| Compound | Symmetry | Case | Functional | Remark | Result |
|---|---|---|---|---|---|
| Cd$_2$Zr$_2$P$_3$Cl$_3$ | C2/m, no. 12 | - | PBE+D3(BJ) | - | avg. NN distance at the Zr site (4 neighbors) 2.545 Å |
| HfTiC | R3m, no. 160 | - | GGA-PBEsol | - | density of states within about 0.2 eV of the Fermi energy 0.607 states/eV per atom; average band velocity magnitude at E$_F$ 3.148 10⁵ m/s |
| In$_2$SbBr | Cm, no. 8 | - | PBE+D3(BJ) | - | mean distance between the In site and its first-shell neighbors 2.941 Å |
| Ga2Al2SbAs3 | Cm | - | GFN1-xTB (tight binding) | without LO-TO splitting | highest Γ-point phonon frequency 326 1/cm |
| europium digermanide (EuGe$_2$) | P$\bar{3}$m1, no. 164 | - | PET-OMat-S (machine-learned potential) | - | volume per atom 24.1 Å³ per atom |
| FeCuSi$_4$ | R$\bar{3}$m, no. 166 | - | r²SCAN | - | density of states within about 0.2 eV of the Fermi energy 0.276 states/eV per atom |
| Li$_2$Nb$_4$O$_{11}$ | C2/m, no. 12 | at 6 GPa | PBE+D3(BJ) | - | volume per atom 12.1 Å³ per atom |
| In$_3$O$_4$ | Fd$\bar{3}$m, no. 227 | - | GGA-PBE | - | bulk modulus B$_0$ 121 GPa |